DFT results

At the WC level, NiCu3 in Cmmm (at 6 GPa) shows a density of states within about 0.2 eV of the Fermi level of 0.495 states/eV per atom and a mean Fermi velocity of 5.581 10⁵ m/s.

According to DFT (r2SCAN), CuAl in P4/mmm (-2.25% uniaxial strain along [110]) (remark: doubtful: it relaxed to a cell whose proportions differ from the given one's by over 8%) has a density of states within about 0.2 eV of the Fermi level of 0.283 states/eV per atom, a mean Fermi velocity of 9.510 10⁵ m/s, an energy relative to the unstrained cell of 3.167 meV/atom and a uniaxial stress, positive in tension of -2.925 GPa.

According to DFT (PBEsol), NiCoO2 in R-3m (-2.4% biaxial strain in the (0001) plane) has a density of states within about 0.2 eV of the Fermi level of 0.496 states/eV per atom, a mean Fermi velocity of 1.752 10⁵ m/s, a spin polarisation near the Fermi level of -96.00 %, a largest spin moment on one atom of 2.253 μB, an energy relative to the unstrained cell of 5.901 meV/atom and a mean in-plane stress, positive in tension of -5.264 GPa.

At the DFT (r2SCAN) level, a 2D form of MoTaS2Se2 (+1% biaxial strain in its plane) shows a density of states within about 0.2 eV of the Fermi level of 0.356 states/eV per atom.

At the DFT (PBE) level, Heusler Co2FeSi (remark: doubtful) shows a density of states within about 0.2 eV of the Fermi level of 0.564 states/eV per atom and a spin polarisation near the Fermi level of -37.12 %.

According to DFT (PBEsol), ε-ZrH2 in I4/mmm has a density of states within about 0.2 eV of the Fermi level of 0.193 states/eV per atom, a mean Fermi velocity of 4.549 10⁵ m/s, a Drude plasma energy (mean over directions) of 3.758 eV, a Drude plasma energy (in the basal plane) of 3.698 eV, a Drude plasma energy (along c) of 3.875 eV and a resistivity times mean free path, ρλ (mean over directions) of 19.18 10⁻¹⁶ Ω m².

According to DFT (PBE), WMoN in P2/m (+3% shear strain between [010] and [100]) has a density of states within about 0.2 eV of the Fermi level of 0.578 states/eV per atom, an energy relative to the unstrained cell of 3.379 meV/atom and a shear stress of 3.010 GPa.

At the PBE+D3(BJ) level, NbSnS3Se in P3m1 shows a density of states within about 0.2 eV of the Fermi level of 0.365 states/eV per atom.

According to DFT-LDA, Ti in Fm-3m (-1.5% biaxial strain in the (110) plane) has a density of states within about 0.2 eV of the Fermi level of 1.717 states/eV per atom and a mean Fermi velocity of 3.475 10⁵ m/s.

According to PBE+D3, rock-salt InN in Fm-3m (remark: doubtful) has a density of states within about 0.2 eV of the Fermi level of 0.011 states/eV per atom.

According to DFT (PBEsol), Pd2GeSi in Pmc21 (+5.4% shear strain between [001] and [100]) has a density of states within about 0.2 eV of the Fermi level of 0.287 states/eV per atom, an energy relative to the unstrained cell of 11.61 meV/atom and a shear stress of 4.500 GPa.

According to DFT (r2SCAN), a 2D form of ReSeTe has a density of states within about 0.2 eV of the Fermi level of 0.762 states/eV per atom.

At the WC level, PdNi in R-3m shows a density of states within about 0.2 eV of the Fermi level of 1.523 states/eV per atom, a mean Fermi velocity of 3.055 10⁵ m/s, a spin polarisation near the Fermi level of -76.42 % and a largest spin moment on one atom of 0.840 μB.

According to DFT (PBEsol), PtNi2 in I4/mmm has a density of states within about 0.2 eV of the Fermi level of 1.575 states/eV per atom, a spin polarisation near the Fermi level of -66.60 % and a largest spin moment on one atom of 0.705 μB.

At the DFT (r2SCAN) level, GaIn2Se3 in Immm shows a density of states within about 0.2 eV of the Fermi level of 0.310 states/eV per atom.

According to DFT (r2SCAN), NiPdCoFe in Pmmm has a density of states within about 0.2 eV of the Fermi level of 0.441 states/eV per atom, a mean Fermi velocity of 4.819 10⁵ m/s, a spin polarisation near the Fermi level of -37.27 % and a largest spin moment on one atom of 3.109 μB.

According to DFT (PBE), NbGe in Fm-3m has a density of states within about 0.2 eV of the Fermi level of 0.734 states/eV per atom, a mean Fermi velocity of 4.857 10⁵ m/s, a shear modulus (Hill average) of 52.20 GPa, a Young's modulus (Hill average) of 139.3 GPa, an elastic constant C11 of 331.2 GPa and an elastic constant C12 of 44.65 GPa.

According to rev-vdW-DF2, TiWSSe3 in P3m1 has a density of states within about 0.2 eV of the Fermi level of 0.336 states/eV per atom.

At the DFT-LDA level, Ni2NBr in P-4m2 shows a density of states within about 0.2 eV of the Fermi level of 0.722 states/eV per atom and a mean Fermi velocity of 2.294 10⁵ m/s.

At the DFT (r2SCAN) level, VZrSi in P4/nmm shows a density of states within about 0.2 eV of the Fermi level of 0.451 states/eV per atom.

According to AM05, Mn2PtFe in F-43m has a density of states within about 0.2 eV of the Fermi level of 1.235 states/eV per atom, a mean Fermi velocity of 1.812 10⁵ m/s, a spin polarisation near the Fermi level of 37.89 % and a largest spin moment on one atom of 2.841 μB.

At the DFT (PBE) level, InScZrC in P-6m2 (-2% biaxial strain in the (10-10) plane) shows a density of states within about 0.2 eV of the Fermi level of 0.596 states/eV per atom.

At the BLYP level, Al2AgTi in P3m1 (on the lattice of TiNiAl2) shows a density of states within about 0.2 eV of the Fermi level of 0.870 states/eV per atom.

At the DFT (PBE) level, TiLiC2O6 in R32 shows a density of states within about 0.2 eV of the Fermi level of 0.340 states/eV per atom, a spin polarisation near the Fermi level of 100 % and a largest spin moment on one atom of 0.840 μB.

At the PW91 level, FePd2 in P-3m1 shows a density of states within about 0.2 eV of the Fermi level of 0.795 states/eV per atom, a mean Fermi velocity of 4.255 10⁵ m/s, a spin polarisation near the Fermi level of -64.28 % and a largest spin moment on one atom of 3.047 μB.

At the DFT (PBE) level, Ni3Y2AsCl in R3m (on the lattice of Y2Ni3PCl) shows a density of states within about 0.2 eV of the Fermi level of 0.482 states/eV per atom.

According to DFT (r2SCAN), BaBi2 in Cmcm has a density of states within about 0.2 eV of the Fermi level of 0.302 states/eV per atom.

According to DFT (PBEsol), AlV2C MAX phase in P63/mmc (+2% biaxial strain in the (0001) plane, other dimensions held) has a density of states within about 0.2 eV of the Fermi level of 0.578 states/eV per atom, an energy relative to the unstrained cell of 11.34 meV/atom and a mean in-plane stress, positive in tension of 7.940 GPa.

At the rev-vdW-DF2 level, MoHfS4 in P-6m2 (remark: doubtful) shows a density of states within about 0.2 eV of the Fermi level of 0.151 states/eV per atom.

At the DFT (PBE) level, a 2D form of GaAgSSe shows a density of states within about 0.2 eV of the Fermi level of 0.686 states/eV per atom.

According to DFT-LDA, CaFe2PAs in I4mm has a density of states within about 0.2 eV of the Fermi level of 0.443 states/eV per atom.

According to rSCAN, tetragonal WSi2 in I4/mmm has a density of states within about 0.2 eV of the Fermi level of 0.069 states/eV per atom.